DFT results

## orthorhombic Pca2₁ HfO$_{2}$, (101) orientation, -2% biaxial strain, uniform P reversal, SA pathway (O across the cation planes) via Pbcm
r2SCAN+rVV10 results
remark: not checked against measurements
polarization reversal barrier: 145.3 meV per formula unit
c-axis spontaneous polarization, half the polarization change on switching: 66.7 μC/cm2
OOP spontaneous polarization: 49.0 μC/cm2

## Mo(110) with adsorbed Mo(CH$_{2}$CHCH$_{2}$)$_{3}$(CH$_{2}$CHCH)
rev-vdW-DF2 results
nearest-neighbor distance from adsorbate Mo to surface Mo: 2.44 angstrom
shortest interfacial C–Mo bond, adsorbate C to surface Mo: 2.13 angstrom
shortest interfacial H–Mo bond, adsorbate H to surface Mo: 2.04 angstrom
max. Mo-C bond length (adsorbate): 2.50 angstrom
d$_{max}$(C-C) within the adsorbate: 1.51 angstrom
max. C-H bond length (adsorbate): 1.15 angstrom

## bare TiN(100), reaction [C2H5O]* + Ru(tmm)(CO)3 → [C2H5O]Ru(tmm)(CO)2* + CO (Ru(tmm)(CO)3 = tricarbonyl(trimethylenemethane)ruthenium) at a full inhibitor layer of ethanol (bound by EtOH → C2H5O* + ½ H2; 6.7 per nm²), 1.78 nm² cell, gas at 10 Pa
transition-state theory on r2SCAN+rVV10 results
remark: not checked against measurements; from a constrained structure, not a true saddle; its electronic state is in doubt; with estimated vibrations
log10 A (s⁻¹), reaction from the adsorbed state, 250 °C: 11.3
log10 of the forward rate constant from the adsorbed state (s⁻¹) at 250 °C: -38.5

## gas-phase reaction GaMe2Cl + HF → GaMe2F + HCl
transition-state theory on r2SCAN-D4//PBE0-D3(BJ) results
remark: not checked against measurements; the saddle lies below the separated products; the reactants first form a complex; the barrier from the reactants' complex may be much higher
log10 of the pseudo-first-order rate coefficient (s⁻¹) at 200 °C under 100 Pa of the co-reactant: 4.6
log10 of the pseudo-first-order rate coefficient (s⁻¹) at 300 °C under 100 Pa of the co-reactant: 4.3
log10 of the pseudo-first-order rate coefficient (s⁻¹) at 400 °C under 100 Pa of the co-reactant: 4.1

## EtCOOH adsorbed on dried amorphous SiO2, with strained, exposed Si and 1.4 free OH per nm², non-dissociative adsorption, θ = 0.69 nm⁻²
r2SCAN+rVV10 results
remark: one small patch, and a learned potential made the glass; the surface is metastable, as it has a lower form; at best metastable, as a reacted form is lower in r2SCAN+rVV10
net charge of the adsorbed species by Bader partitioning: -0.04 e
vacuum energy level shift on adsorption: -0.83 eV

## Be$_{2}$Nb (space group Fd$\bar{3}$m)
r2SCAN results
cell length a: 6.528 angstrom
lab value: a = 6.535 Å (MgCu2 type)

## a-InGaZnO$_{4}$ (low density, 5.53 g/cc), O atom (bonded to 1 In, 2 Ga and 1 Zn at 1.90 to 2.36 Å), no defects, quench #8
r2SCAN results
remark: such values missed their lab check; a learned potential made the glass
NQCC C_Q for ¹⁷O: -2.40 MHz
EFG asymmetry parameter η: 0.45

## O vacancy near the interface of amorphous SiO$_{2}$ on single-layer MoS$_{2}$, 2.5 Å into the amorphous SiO2 from interface 1, total charge 0, reaction: among the atoms of Si-Si + a free H atom, a step that breaks S-H and Si-Si and forms Si-O and Si-H
r2SCAN+rVV10 results
remark: one path at one site in one model; the start was held apart, and is no minimum; may include a change elsewhere in the stack; not checked against measurements
energy of the initial state relative to the neutral site alone and a free H atom: -0.63 eV

## gaseous SiFClI2⁻, doublet, anion of: chlorofluorodiiodosilane
ωB97X-D3(BJ) results
Hirshfeld atomic spin population of chlorine: 0.05
Hirshfeld N$_{α}$ − N$_{β}$ for each I atom: 0.27

## an adlayer of SiF on Si-terminated HfSi(210) (axes b < c < a), 1.07 nm² cell
RPBE//rev-vdW-DF2 results
remark: not checked against measurements; at best metastable in rev-vdW-DF2
E$_{f}$/adsorbate (mean) at 0.9 per nm², gas references HF, SiH$_{4}$ and H$_{2}$: -0.67 eV

## gas-phase reaction InH2(SMe) → InH + MeSH
transition-state theory on r2SCAN-D4//PBE0-D3(BJ) results
remark: not checked against measurements
common logarithm of the unimolecular rate coefficient in the high-pressure limit (s⁻¹), 200 °C: -5.2
common logarithm of the unimolecular rate coefficient in the high-pressure limit (s⁻¹), 300 °C: -2.0
common logarithm of the unimolecular rate coefficient in the high-pressure limit (s⁻¹), 400 °C: 0.3

## P42/nmc tetragonal Hf$_{0.5}$Zr$_{0.5}$O$_{2}$, Yb on 6.25% of cation sites, compensating O vacancies on 1.56% of O sites, zero external stress, random alloy modelled by one Hf$_{15}$Zr$_{15}$Yb$_{2}$O$_{63}$ SQS
r2SCAN+rVV10 results
remark: this method missed its lab check
energy relative to the polar orthorhombic Pca2_1 phase: 21.3 meV per formula unit

## clean RuAl(110) surface, surface Ru atom (bonded to H, 6 Al and 4 Ru, and to S of the adsorbate; 0.2 Å above the adsorbate-free surface's top heavy atom) beside reacted EtSH (split into C2H5S (on Ru) and H (on Ru)), areal coverage of 1.00 per square nanometer
r2SCAN+rVV10 results
remark: other products may be lower
bond length d(Ru-H): 1.78 angstrom
shortest Ru–Al bond length: 2.61 angstrom
longest Ru–Al bond: 2.73 angstrom
shortest Ru-Ru bond distance: 2.96 angstrom
longest Ru–Ru bond length: 3.11 angstrom
distance from surface Ru to the bonded S atom of the adsorbate: 2.31 angstrom

## Si–C bond-breaking reaction of Si(OH)$_{3}$-CH$_{2}$SiH$_{3}$ (a cluster modeling SiC or SiCO) with OH⁻ in water, 1 further explicit water, etchant at 1 mol/L, associative path
ωB97M-V/C-PCM//B3LYP-D4 results
remark: this method missed its lab check; with so few waters the separated reactants lie too high, so the etchant seems too reactive
free energy of activation ΔG$_{act}$ (25 °C, max. rise from reactants or any prior minimum): 78.8 kJ mol⁻¹
per-bond log10 TST rate (rate in s⁻¹) for 1 M etchant at T = 25 °C: -1.0

## freestanding anatase (I41/amd) TiO$_{2}$ (001) slab with 6 cation layers, 3 adsorbed HF per face in a 2×2 cell (57 Å²)
LDA on r2SCAN+rVV10 geometries results
remark: not checked against measurements; these methods wrongly put other TiO2 phases below rutile
energy relative to bulk rutile (P42/mnm) and isolated HF at 0 K: -140.3 meV per cation
bulk energy of the corresponding polymorph with respect to rutile (P42/mnm): -35.8 meV per cation

## amorphous Al2O3 with 7.2 OH per nm², octylphosphonic acid adsorbed, 2.22 nm² cell
rev-vdW-DF2//r2SCAN+rVV10 results
remark: not checked against measurements; includes a surface proton's move; one patch of a glass that a learned potential made; the slab has a lower form
energy of molecular adsorption, with negative values meaning bound: -2.66 eV

## t-phase Hf$_{0.5}$Zr$_{0.5}$O$_{2}$ (space group P42/nmc) with 6.25 cation% La and 6.25 cation% Ta, film constrained in plane to the (001) net of the polar phase, biaxially strained by 0%, own lowest-energy orientation, alloy modeled by one Hf$_{14}$Zr$_{14}$La$_{2}$Ta$_{2}$O$_{64}$ SQS
r2SCAN+rVV10 results
remark: not checked against measurements; the tetragonal cell is distorted, and is tetragonal only on average
shortest axis of the pseudocubic unit cell: 5.079 angstrom
pseudocubic lattice parameter b$_{pc}$, with a$_{pc}$ ≤ b$_{pc}$ ≤ c$_{pc}$: 5.107 angstrom
max(a$_{pc}$, b$_{pc}$, c$_{pc}$): 5.272 angstrom

## GeF$_{2}$ + H⁺ + 2e⁻ channel in the electron ionization of gas-phase GeHF$_{2}$
CCSD(T)//ωB97X-D3(BJ) results
remark: not checked against measurements
0 K thermochemical threshold energy: 14.60 eV

## phosphosilicate glass (P/Si molar ratio 0.125, simulated as Si$_{32}$P$_{4}$O$_{74}$), reaction P=O + H2O → P(OH)-OH of one molecule with one P=O bond, at one 1.45 Å bond picked for a low transition state, with the attacked P bonded to 4 O, and the double bond's O to 1 P, in the product
r2SCAN+rVV10 results
remark: the glass is a bond-switching model
net Bader charge of the phosphorus atom under attack: 3.77 e
Bader net atomic charge q(O) of the double-bond oxygen: -1.37 e
Bader charge on the O atom of the molecule: -1.40 e
partial charge (Bader) on the transferred H: 0.64 e

## Ru(10$\bar{1}$1) with adsorbed CH$_{2}$CCH$_{2}$
optB88-vdW//rev-vdW-DF2 results
remark: the same calculation in rev-vdW-DF2 missed its lab check on binding energies
free energy of adsorption with harmonic vibrational contributions at 200 °C and 10 Pa: -1.42 eV
free energy of adsorption with harmonic vibrational contributions at 300 °C and 10 Pa: -1.14 eV
free energy of adsorption with harmonic vibrational contributions at 400 °C and 10 Pa: -0.87 eV

## gas-phase reaction RuCp2 + SiH(OSiH3)3 → RuHCp + Si(OSiH3)3(cyclo[CHCHCHCHCH]), second reactant: a molecular model of a hydride; surface modeled: silica
transition-state theory with Eckart tunneling on ωB97M-V//ωB97X-D3(BJ) results
remark: not checked against measurements; in ωB97M-V at 300 °C it's limited by the products' separation, so only an upper bound
log10(k$_{∞}$/cm³ molecule⁻¹ s⁻¹) at 100 °C: -53.2
log10(k$_{∞}$/cm³ molecule⁻¹ s⁻¹) at 200 °C: -43.5
log10(k$_{∞}$/cm³ molecule⁻¹ s⁻¹) at 300 °C: -37.1
log10(k$_{∞}$/cm³ molecule⁻¹ s⁻¹) at 400 °C: -32.7

## the reaction RhH* + H* → Rh* + H2* on Si-terminated MnP-type RhSi(011) (axes b < a < c)
harmonic transition-state theory on rev-vdW-DF2 results
remark: this method missed its lab check on barriers; the saddle is only one stage's, and another may be higher; DFT didn't follow the whole path
log10 of the site-normalized forward rate constant in s⁻¹ at unit coverages, 200 °C: 3.0
log10 of the site-normalized forward rate constant in s⁻¹ at unit coverages, 300 °C: 4.9
log10 of the site-normalized forward rate constant in s⁻¹ at unit coverages, 400 °C: 6.2
log10 of the backward rate constant in site⁻¹ s⁻¹ at 300 °C and unit coverages: 7.9

## the reactant complex of the gas-phase reaction Mo(cyclo[CH2CHCHCHCHCHCH])(CO)2 + Si(NH2)4 → MoH(cyclo[CH2CHCHCHCHCHCH])(NHSi(NH2)3)(CO)2, singlet; second reactant: a molecular model of an amino group; surface modeled: silicon nitride
ωB97X-D3(BJ) results
entropy relative to the separated reactants at 298 K and 1 bar: -180.0 J/(mol K)
Hirshfeld charge of the first reactant fragment: -0.17 e

## amorphous In-Ga-Zn-O (In:Ga:Zn = 1:3:2), O atom (bonded to 1 In, 1 Ga and 1 Zn; 2.93 Å from the defect) at an O vacancy holding one H (charge -1; as H on metal; the missing O was bonded to 2 In and 1 Ga; nearest metals In at 1.4 Å, In at 1.8 Å, Ga at 2.3 Å, Zn at 3.4 Å and Zn at 3.4 Å)
HSE06 on r2SCAN geometries results
remark: such values missed their lab check; a learned potential made the glass; metals trap two of the electrons, and in HSE06 such forms are almost never as stable as charge +1
NQCC C_Q for ¹⁷O: 6.54 MHz

## missing O atom with H added, near the boundary of amorphous HfO$_{2}$ on amorphous InGaZnO$_{4}$, 1.9 angstroms inside the HfO$_{2}$ (amorphous) from interface 1
r2SCAN results
remark: one site in one model; one charge is only metastable; the passivant doesn't stay bonded at the defect; includes a wider rearrangement of the stack; the same calculation in HSE06 missed its lab check
thermodynamic transition level ε(+3/+1) relative to the valence band maximum of amorphous InGaZnO$_{4}$: 2.97 eV

## bilayer α-In$_{2}$Se$_{3}$ with AcBbA BcCaB stacking (tetrahedral sides facing each other), compressive normal stress of 2 GPa across the layers, letters run bottom to top, capital letters denote anions
rev-vdW-DF2 results
remark: not checked against measurements; a layer's own planes slip at some shifts, so it may keep its form only by symmetry; sensitive to the choice of valence shells
interlayer gap Δz between the interfacial atomic planes: 2.728 angstrom

## aqueous conversion of [Ge(H2PO4)2(OH)2(H2O)] (trigonal bipyramidal, singlet, ligand bound by 2 phosphoryl O, protonated at phosphoryl O ×4) to [Ge(H2PO4)(H3PO4)(OH)3] (trigonal bipyramidal, singlet, ligand bound by 2 phosphoryl O, protonated at phosphoryl O ×5), balanced by liquid water; ligand, in any protonation state: phosphate
r2SCAN-D4/SMD//B3LYP-D4 with no outer waters results
remark: not checked against measurements
standard free energy change ΔG° at 25 °C: 0.1 kJ mol⁻¹

## formation of SiF(OH)$_{3}$ and SiH$_{3}$(CH$_{2}$SiH$_{3}$) from HF and Si(OH)$_{3}$(CH(SiH$_{3}$)$_{2}$) in an aqueous medium, non-ionized species at 1 mol·L⁻¹ in pure water, solvent not modeled explicitly
PBE0-D3(BJ)/SMD//B3LYP-D4 results
remark: checked against only a few measurements; the continuum hydrates HF too weakly
Gibbs free energy change for the reaction at 25 °C: -119.3 kJ mol⁻¹

## Si–O bond cleavage in the low-k organosilicate cluster model Si(CH$_{3}$)(OH)$_{2}$–OSiH$_{3}$ by HF with H$_{3}$PO$_{4}$ in aqueous solution, associative mechanism, 3 additional explicit waters, preformed etchant complex at 1 mol/L
ωB97M-V/SMD//B3LYP-D4 results
remark: this method missed its lab check
ΔE$_{elec}$ of the product complex vs. separated reactants: -53.9 kJ mol⁻¹

## ScAl$_{3}$ (space group Pm$\bar{3}$m), Si$_{\mathrm{Sc}}$, element-rich limits at μ$_{i}$ = μ$_{i}$(pure element) or where a vacancy formation energy reaches zero, other compounds neglected
optB86b-vdW on r2SCAN geometries results
remark: not checked against measurements
solution energy of Si under Al-rich conditions, relative to bulk Si: 1.37 eV
solution energy of Si under Sc-rich conditions, relative to bulk Si: 3.28 eV

## aqueous reaction Si(NH$_{2}$)F$_{2}$-NH$_{2}$ + OH⁻ (Si–N scission, SiN_x cluster model), explicit solvation by 3 further H2O, 1 mol dm⁻³ etchant, by an associative mechanism
LC-ωPBE-D3(BJ)/SMD//B3LYP-D4 results
remark: this method missed its lab check
G(reactant complex) − G(separated reactants) at 25 °C: 38.6 kJ mol⁻¹
relative Gibbs energy of TS1 (Si-O bond forming and H transfer, 25 °C, separated reactants taken as zero): 48.5 kJ mol⁻¹
ΔG(INT1, adduct) at 25 °C relative to separated reactants: -32.5 kJ mol⁻¹
Gibbs free energy of the second transition state (H transfer) relative to the separated reactants at 25 °C: -13.8 kJ mol⁻¹
G(INT2, adduct) − G(separated reactants) at 25 °C: -21.2 kJ mol⁻¹
Gibbs free energy of TS3 (Si-N bond cleavage and H transfer) relative to the separated reactants at 25 °C: -8.9 kJ mol⁻¹

## amorphous In-Ga-Zn oxide (In:Ga:Zn = 3:1:1), Zn atom (bonded to 4 O; 2.57 Å from the defect) at an O vacancy holding one H (charge +1; as H on metal; the missing O was bonded to 2 In, 1 Ga and 1 Zn; nearest metals Ga at 1.9 Å, In at 2.4 Å, In at 2.5 Å, Zn at 2.6 Å and In at 3.4 Å)
r2SCAN results
remark: such values missed their lab check; a learned potential made the glass
⁶⁷Zn NMR quadrupolar coupling parameter C_Q: -29.1 MHz
EFG asymmetry parameter η: 0.69